According to BEEF-vdW, a neutral vacant Sr site (Va$_\text{Sr}$) (12-fold site) in Ruddlesden-Popper Sr$_{3}$Mn$_{2}$O$_{7}$ (48-atom supercell, referenced to the pure elements) (remark: not the ground state; doubtful: it includes the strain energy of another functional's geometry) has an E$_{form}$ of 8.53 eV.
At the PBEsol level, a neutral vacant O site (Va$_\text{O}$) (site 1 of 7) in Mg$_{3}$CdZn$_{3}$O$_{7}$ [Cm, #8] (28-atom supercell, referenced to the pure elements) shows an E$_{form}$ of 3.29 eV.
At the SevenNet-l3i5 (machine-learned potential) level, a neutral vacant Rh site (Va$_\text{Rh}$) (site 3 of 3) in Rh$_{5}$Ni$_{2}$ [I4/mmm, #139] (35-atom host supercell, Ni-rich regime) shows an E$_{form}$ of 0.98 eV.
According to r²SCAN+rVV10, a neutral Cr interstitial (Cr$_\text{i}$) in CrSnO$_{2}$ [P6$_{3}$/mmc, #194] (32-atom supercell, referenced to the pure elements) (remark: doubtful: it includes the strain energy of another functional's geometry) has an E$_{form}$ of 2.84 eV.
According to PBEsol, neutral Co on the Al site (Co$_\text{Al}$) in Co$_{4}$PtNiAl$_{2}$ [C2/m, #12] (32-atom supercell, referenced to the pure elements) has an E$_{form}$ of 1.19 eV.
At the r2SCAN level, a neutral Ga interstitial in Ga6NAs4Sb [Cm] (36-atom cell, from the pure elements) shows an E$_{form}$ of 0.61 eV.
At the r2SCAN level, neutral Al on the Ga site (Al$_\text{Ga}$) (site 2 of 4) in Ga$_{4}$Al$_{4}$P$_{7}$As [P1, #1] (32-atom supercell, referenced to the pure elements) shows an E$_{form}$ of -0.46 eV.
At the PBEsol level, a neutral vacant Y site (Va$_\text{Y}$) (site 3 of 4) in Y$_{6}$ScAlN$_{8}$ [P2/m, #10] (32-atom supercell, referenced to the pure elements) shows an E$_{form}$ of 8.62 eV.
At the HSE06+D3(BJ) level, neutral H in an interstitial position (H$_\text{i}$) in Pt$_{5}$S$_{5}$Se$_{3}$Te$_{2}$ [P3m1, #156] (45-atom supercell, referenced to the pure elements) (remark: doubtful: it includes the strain energy of another functional's geometry) shows an E$_{form}$ of 0.60 eV.
According to r²SCAN-L, neutral Al on the Ru site (Al$_\text{Ru}$) (site 2 of 2) in Ru$_{3}$CoNi$_{2}$Al$_{6}$ [I4/mmm, #139] (24-atom supercell, referenced to the pure elements) (remark: doubtful: it includes the strain energy of another functional's geometry) has an E$_{form}$ of 2.06 eV.
At the HSE06 level, a neutral vacant Pt site (Va$_\text{Pt}$) in Y$_{5}$Pt$_{2}$Ag [I4/mcm, #140] (32-atom supercell, referenced to the pure elements) (remark: doubtful: it includes the strain energy of another functional's geometry) shows an E$_{form}$ of 3.57 eV.
At the HSE06 level, a neutral vacant Ti site (Va$_\text{Ti}$) (site 2 of 2) in WTi$_{3}$O$_{8}$ [C2/m, #12] (36-atom supercell, referenced to the pure elements) (remark: doubtful: it includes the strain energy of another functional's geometry) shows an E$_{form}$ of 3.78 eV.
According to HSE06, neutral Li in an interstitial position (Li$_\text{i}$) in K$_{3}$CrO$_{8}$ [I$\bar{4}$2m, #121] (24-atom supercell, referenced to the pure elements) (remark: doubtful: it includes the strain energy of another functional's geometry) has an E$_{form}$ of -1.29 eV.
At the r2SCAN level, neutral H in an interstitial position (H$_\text{i}$) in TiSi$_{2}$C$_{3}$ [P3m1, #156] (54-atom supercell, referenced to the pure elements) shows an E$_{form}$ of 0.91 eV.
According to HSE06, neutral Li in an interstitial position (Li$_\text{i}$) in LaBrI$_{2}$ [P2$_{1}$/m, #11] (32-atom supercell, referenced to the pure elements) (remark: doubtful: it includes the strain energy of another functional's geometry) has an E$_{form}$ of 0.29 eV.
At the r²SCAN+rVV10 level, a neutral vacant Sc site (Va$_\text{Sc}$) (site 2 of 2) in LiSc$_{2}$NbO$_{6}$ [R3, #146] (40-atom supercell, referenced to the pure elements) (remark: doubtful) shows an E$_{form}$ of 14.30 eV.
According to PET-OMat-S (machine-learned potential), neutral He in an interstitial position (He$_\text{i}$) in MnAu$_{2}$ [Pnma, #62] (24-atom host supercell, Au-rich regime) has an E$_{form}$ of 9.07 eV.
At the PBEsol level, a neutral C interstitial (C$_\text{i}$) in GeSi$_{7}$C$_{2}$ [R3m, #160] (30-atom supercell, referenced to the pure elements) shows an E$_{form}$ of 1.70 eV.
According to r2SCAN, a neutral Fe vacancy in FeCoPtNi5 [P4/mmm] (32-atom cell, from the pure elements) (remark: doubtful: it includes the strain energy of another functional's geometry) has an E$_{form}$ of 2.13 eV.
At the PBEsol level, neutral H in an interstitial position (H$_\text{i}$) in AlBr$_{4}$ [P$\bar{1}$, #2] (30-atom supercell, referenced to the pure elements) (remark: doubtful: it includes the strain energy of another functional's geometry) shows an E$_{form}$ of 2.24 eV.
At the LDA level, neutral P on the As site (P$_\text{As}$) (site 1 of 3) in Al$_{4}$PAs$_{3}$ [R3m, #160] (32-atom supercell, referenced to the pure elements) (remark: doubtful: it includes the strain energy of another functional's geometry) shows an E$_{form}$ of -0.20 eV.
According to PET-OMat-S (machine-learned potential), neutral As on the Te site (As$_\text{Te}$) in YAsTe [P4/nmm, #129] (48-atom supercell, referenced to the pure elements) (remark: doubtful: the cells may differ in a second way, such as a distortion that only some of them made, so their differences needn't come from the stated change) has an E$_{form}$ of 0.99 eV.
At the PBEsol level, a neutral Te vacancy in IrBiTe [P213] (48-atom cell, from the pure elements) shows an E$_{form}$ of 3.90 eV.
At the BEEF-vdW level, neutral Ge on the Co site (Ge$_\text{Co}$) in Co$_{2}$GaGe [Fm$\bar{3}$m, #225] (32-atom supercell, referenced to the pure elements) (remark: doubtful: it includes the strain energy of another functional's geometry) shows an E$_{form}$ of 3.48 eV.